Calculated properties

ZrV2Mn3 [P4/mmm] by r²SCAN -> interband ε2 (3 eV) 19, interband ε2 (5 eV) 9.8
Nb2Ni3Ir3 [Pmmm] by r²SCAN -> interband ε2 (3 eV) 31, interband ε2 (5 eV) 9.2
La2Pd6Ge3 [P-62m] by r²SCAN -> interband ε2 (0.5 eV) 44, interband ε2 (0.75 eV) 41, interband ε2 (1 eV) 33, interband ε2 (1.25 eV) 26, interband ε2 (1.5 eV) 24, interband ε2 (2 eV) 20
PdAu2Bi [P4/mmm] by r²SCAN -> interband ε2 (0.5 eV) 28, interband ε2 (0.75 eV) 30, interband ε2 (1 eV) 33, interband ε2 (1.25 eV) 34, interband ε2 (1.5 eV) 29, interband ε2 (2 eV) 21
BaAlGeF [P4/nmm] by r²SCAN -> interband ε2 (3 eV) 14, interband ε2 (5 eV) 6.7
Ca4Pt2Au [R-3m] by r²SCAN -> interband ε2 (3 eV) 9.1, interband ε2 (5 eV) 4.9
CrIr [Cmmm] by r²SCAN -> interband ε2 (0.5 eV) 42, interband ε2 (0.75 eV) 44, interband ε2 (1 eV) 40, interband ε2 (1.25 eV) 38, interband ε2 (1.5 eV) 36, interband ε2 (2 eV) 31
Ta2GaC MAX phase [P63/mmc] by r²SCAN -> interband ε2 (0.5 eV) 27, interband ε2 (0.75 eV) 25, interband ε2 (1 eV) 21, interband ε2 (1.25 eV) 22, interband ε2 (1.5 eV) 23, interband ε2 (2 eV) 15
ordered CaAu2Ga0.5Al1.5 [P-4m2] by r²SCAN -> interband ε2 (0.5 eV) 96, interband ε2 (0.75 eV) 71, interband ε2 (1 eV) 43, interband ε2 (1.25 eV) 25, interband ε2 (1.5 eV) 21, interband ε2 (2 eV) 15
Ba3Zn2Ga3 [Cmcm] by r²SCAN -> interband ε2 (3 eV) 13, interband ε2 (5 eV) 4.7
CaAu2Sb [Fm-3m] by r²SCAN -> interband ε2 (3 eV) 9.7, interband ε2 (5 eV) 7.4
Pt3CuZn [C2/c] by r²SCAN -> interband ε2 (3 eV) 12, interband ε2 (5 eV) 5.7